When Ni<sub>2</sub>PdPtSi<sub>2</sub>(11-20) (P3m1, trigonal) (7.7 Å film) is calculated with LDA, the density of states within about 0.2 eV of the Fermi energy is 0.513 states/eV per atom. When LiNa<sub>2</sub>N<sub>3</sub>O<sub>6</sub>(010) (Imm2, orthorhombic) (15.4 Å film) is calculated with revPBE (remark: doubtful: it includes the strain energy of another functional's geometry), the surface formation energy is 0.1 J m-2. When SrBa<sub>3</sub>Si<sub>8</sub> (R32, rhombohedral) is calculated with r2SCAN+rVV10, the E<sub>form</sub> is -0.5 eV per atom. When a (0001) film of Li (metallic lithium) (about 10 Å thick, with Sc for the outermost Li) is calculated with LDA, the work function φ is 3.9 eV.